DFT results

lanthanum yttrium oxide (P3m1, trigonal) by DFT (PBE) => formation energy per atom -3.47 eV per atom
InGa3Se3S (P3m1), +2% biaxial strain in the (0001) plane by rev-vdW-DF2 => volume per atom 25.9 Å3/atom
Ru2Ge (P63/mmc, hexagonal), external pressure of 4.5 GPa by DFT (r2SCAN) => density of states within about 0.2 eV of the Fermi energy 0.923 states/eV per atom, near-EF spin polarization -50.29 %, maximum local spin moment 1.108 μ_B
magnesium phosphide (P-3m1, trigonal) by HSEsol => computed bandgap energy 1.78 eV; vs lab value: Mg3P2 (Ia-3): band gap 1.6 eV (approximate value)
Zn2Al5 (C2/m, monoclinic), ε_biax = +1.5% in the (001) plane by DFT (r2SCAN) => first-shell Al bond distance (max.) 2.887 Å, out-of-plane strain normal to (001) -1.084 %
bismuth tantalate (Cmmm, orthorhombic) by DFT (PBE) => conduction-band effective mass 0.64 mₑ
ordered Cd0.25Zn0.75S0.5Se0.5 (P3m1, trigonal), uniaxial [1-100] strain of +1.2% by r2SCAN0 => computed smallest direct gap 2.733 eV
Ru2CTe (Pmn21, orthorhombic), ε_biax = +1.6% in the (001) plane by DFT (PBE) => density of states within about 0.2 eV of the Fermi energy 0.616 states/eV per atom, strain energy 4.997 meV/atom, avg. in-plane stress (+ = tension) 2.939 GPa
ordered Si0.5Ge0.5 (Imm2, orthorhombic), ε_biax = +1% in the (001) plane by DFT (PBE) => first-shell Si bond distance (max.) 2.462 Å, out-of-plane strain normal to (001) -0.411 %
Ag3AsSe3 (R3c, rhombohedral), ε_biax = -3% in the (0001) plane by r2SCAN+D4 => conduction-band effective mass 0.37 mₑ
SrAuBi (P63/mmc, hexagonal), ε_biax = +1% in the (10-10) plane by hybrid DFT (HSE06) => computed bandgap energy 0.00 eV
TiSn3Se8 (C2/m, monoclinic), ε_biax = +1% in the (100) plane by r2SCAN+D3(BJ) => computed bandgap energy 0.00 eV
LiCu3Al4O8 (C2, monoclinic) by DFT (PBEsol) => conduction-band effective mass 0.62 mₑ
TaIr3O8 (Cmmm, orthorhombic) by DFT (PBE) => volume per atom 11.3 Å3/atom
Na2TiMoO6 (R3, rhombohedral), (0001) biaxial strain, ε∥ = +3%, ε⊥ = 0 by PET-OMAD-S (machine-learned potential) => strain energy 15.76 meV/atom, avg. in-plane stress (+ = tension) 6.651 GPa
Pb2Si (Imm2, orthorhombic) by PET-OMAD-S (machine-learned potential) => lowest optical-branch frequency at the BZ center (negative for an imaginary mode) 12.06 cm-1
TiMoN2 (P-3m1) by DFT (PBE) => Fermi-surface average of vF 3.589 10⁵ m/s
ordered MoS0.5SeTe0.5 (P3m1, trigonal), ε_biax = -0.75% in the (0001) plane by DFT-LDA => conduction-band effective mass 0.52 mₑ
ordered Sc0.5Ga0.5N (P4/mmm, tetragonal), ε_biax = +4.5% in the (001) plane by DFT (PBE) => strain energy 38.56 meV/atom, avg. in-plane stress (+ = tension) 11.44 GPa
MgLaLuO4 (I4mm), at 12 GPa by DFT (PBEsol) => hole conductivity effective mass (directional harmonic mean) 2.392 mₑ
SnZr5N8 (F-43m) by vdW-DF-cx => conduction-band effective mass 0.48 mₑ
monoclinic CuF2 (P21/c), -3% uniaxial strain along [001] by DFT (r2SCAN) (remark: not the ground state) => net magnetic moment μ 0.33 μ_B/atom
AgIn (P-6m2, hexagonal), +2.25% [11-20] uniaxial strain, lateral dimensions fixed by LDA+SOC => density of states within about 0.2 eV of the Fermi energy 0.331 states/eV per atom, Fermi-surface average of vF 10.72 10⁵ m/s
C15 MgZn2 (Fd-3m, cubic), (001) biaxial strain, ε∥ = -3%, ε⊥ = 0 by DFT (PBE) (remark: doubtful) => strain energy 19.04 meV/atom
barium ditelluride (I4/mcm, tetragonal), ε_biax = +2% in the (001) plane by PET-OMAD-S (machine-learned potential) => volume per atom 38.2 Å3/atom
ordered Mo0.5W0.5Te2, 2D form by r2SCAN+rVV10 => conduction band minimum below the vacuum level 3.66 eV
GeSiN2O (P21, monoclinic), +2% [010] uniaxial strain, lateral dimensions fixed by DFT (PBEsol) (remark: doubtful) => first-shell O bond distance (max.) 1.780 Å
ordered In0.5Ga0.5S (R3m, rhombohedral) by PET-OMat-S+D3(BJ) (machine-learned potential) => elastic tensor component C44 10.53 GPa
MnFeCo2Ni4 (Pmm2, orthorhombic) by PET-OMat-S (machine-learned potential) => arithmetic mean of the Voigt and Reuss shear moduli 84.96 GPa, VRH-averaged elastic modulus E 216.2 GPa, νH 0.272, vL (polycrystal) 5.600 km/s, aggregate shear-wave velocity VS 3.134 km/s, Debye temperature derived from elastic moduli 465.3 K
Ta2WC3 (I4/mmm) by AM05 => computed bandgap energy 0.00 eV
TiTaNbC3 (I4mm, tetragonal), ε_biax = +1.6% in the (001) plane by DFT-LDA => density of states within about 0.2 eV of the Fermi energy 0.329 states/eV per atom, strain energy 12.36 meV/atom, avg. in-plane stress (+ = tension) 11.57 GPa
Zr2S3Se (P3m1) by rev-vdW-DF2 => D_calc 4.226 g/cc, nearest-neighbor distance averaged over all atoms 2.587 Å, lattice parameter a 3.686 Å, unit-cell parameter c 11.95 Å, mean distance between the zirconium site and the 6 closest atoms 2.599 Å